Computed values

niobium monohydride (Cccm) / anisotropic Eliashberg theory in PBEsol / superconducting critical temperature Tc (anisotropic Migdal–Eliashberg): 0.0 K
D023-ZrGa3 / r²SCAN / heat of formation: -0.52 eV/atom
PdSeS (P2_12_12_1) / vdW-DF3-opt2 / mass per unit volume: 5.95 g cm⁻³ / formation energy with respect to competing phases: 35 meV atom⁻¹ / DOS at the Fermi level: 0.10 per eV per atom
potassium hafnium selenide (KHfSe2) (P6_3/mmc) / r²SCAN / current spin polarisation (positive for majority spin): 0.0 % / smallest principal plasma frequency: 1.23 eV / free-carrier plasma frequency along the direction where it is highest: 4.46 eV / ρλ product: 21.2 10⁻¹⁶ Ω m² / ρλ along the best axis: 14.7 10⁻¹⁶ Ω m² / ρλ along the worst axis: 190.9 10⁻¹⁶ Ω m²